Calculated properties

| Compound | Method | Shortest C–Ru bond length between adsorbate and surface [Å] | Maximum C-C bond length within the adsorbate [Å] | Adsorbate C–H bond length [Å] |
|---|---|---|---|---|
| CH3C(C)CH adsorbed on the Ru(10-11) surface | rev-vdW-DF2 | 2.10 | 1.50 | 1.10 |